According to PBEsol on HSE06 geometries, a defect pair of substitutional B on the Si site and a vacancy on the Si sublattice in zinc-blende Si0.5Ge0.5 (an ordered alloy, charge 0, spin 1/2, about Cs symmetry, nucleus: Si with 4 Ge at 2.41 Å, 6.1 Å from the atom with the most spin) has a net spin on the atom (in its Voronoi cell) of 0.014 electrons.